formula & space group & system & functional & remark & result \\
\hline
NiSSe & P2$_1$3 & (001)-oriented surface, 14.2 Å thin film & MACE-MPA-0 (machine-learned potential) & - & surface energy σ 0.17 J/m^2 \\
AsMnS$_4$ & C2/m & isolated sheet, 1L nanosheet & DFT (r2SCAN) & - & DOS within ~0.2 eV of E$_F$ 0.165 states/eV per atom; spin polarization around the Fermi energy 0.51 %; maximum spin magnetic moment on a single atom 2.790 Bohr magnetons \\
ordered Hf$_{0.25}$Zr$_{0.75}$P & P3m1 & neutral phosphorus vacancy (site 4 of 4), vs. pure elements, 32 atoms/cell & hybrid DFT (HSE06) & doubtful: it includes the strain energy of another functional's geometry & formation enthalpy 4.16 eV \\
NaO2Cl & C2/c & Se substituting for Cl, 1 in 6 & optB88-vdW & doubtful: it includes the strain energy of another functional's geometry & substitution energy -1.04 eV \\
manganese aluminum & Pm$\bar{3}$m & substitutional platinum on the manganese site, x_Pt = 25% & r2SCAN+SOC & - & DOS within ~0.4 eV of E$_F$ 0.434 states/eV per atom; cell spin magnetic moment 9.69 Bohr magnetons; maximum spin magnetic moment on a single atom 3.371 Bohr magnetons; largest single-atom μ$_{orb}$ (magnitude) 0.014 Bohr magnetons \\
europium orthoniobate & C2/c & substitutional hafnium on the europium site, sublattice concentration 1/4 & hybrid DFT (HSE06) & - & DOS within ~0.4 eV of E$_F$ 0.155 states/eV per atom; spin polarization around the Fermi energy 100 %; cell spin magnetic moment 19 Bohr magnetons; maximum spin magnetic moment on a single atom 6.345 Bohr magnetons \\
B$_2$VW$_2$ & P4/mbm & - & HISS & - & DOS within ~0.4 eV of E$_F$ 0.288 states/eV per atom \\
AgAu$_3$Sc$_2$ & P4mm & - & DFT-PBEsol & - & atomic volume 17.9 Å3/atom \\
AgAlSe2 & P3m1 & (11-20) surface, 3.7 Å film & mTASK & - & valence band maximum below the vacuum level 5.98 eV \\
Ag$_4$Ga$_5$Zn$_2$ & C2/m & (001)-oriented surface, 12.6 Å thin film & hybrid DFT (HSE06) & - & calculated E$_{gap}$ 0.00 eV \\
RhScZn$_4$ & F$\bar{4}$3m & substitutional tungsten on the scandium site, sublattice concentration 1/4 & DD-r2SCANH & - & cell spin magnetic moment 3 Bohr magnetons; maximum spin magnetic moment on a single atom 1.774 Bohr magnetons \\
magnesium boron nitride & P4/mmm & (110)-oriented surface, 6.5 Å thin film & hybrid DFT (HSE06) & - & valence band maximum below the vacuum level 4.44 eV \\
Al$_4$NiSc$_2$Si$_2$ & - & (001)-oriented film, ≈9-Å-thick layer with the outermost Sc substituted by Hf, indices in the ordered crystal's lattice basis & hybrid DFT (HSE06) & - & DOS within ~0.2 eV of E$_F$ 0.373 states/eV per atom \\
AgAsNi$_2$O$_6$ & R3 & neutral arsenic self-interstitial, 40 atoms per supercell & hybrid DFT (HSE06) & doubtful: a label or description may not fit the structure that was computed & largest host-atom relaxation distance 2.299 Å \\
GaInN$_3$Sc & P3m1 & neutral scandium vacancy (site 1 of 2), 36 atoms per supercell & DFT-PBEsol & doubtful: the moment doesn't fit the electron count, so bands are partly filled on this k-mesh & cell spin magnetic moment 2.84 Bohr magnetons; maximum spin magnetic moment on a single atom 0.609 Bohr magnetons \\
Cu$_2$S$_3$SeV & Cm & - & r2SCAN+D3(BJ) & - & crystallographic density D$_x$ 4.030 g/cc; average nearest-neighbor distance ⟨d$_{NN}$⟩ 2.209 Å; a 7.559 Å; b-axis length 7.701 Å; c-axis lattice parameter 5.004 Å; conventional unit-cell parameter β 92.07 degrees \\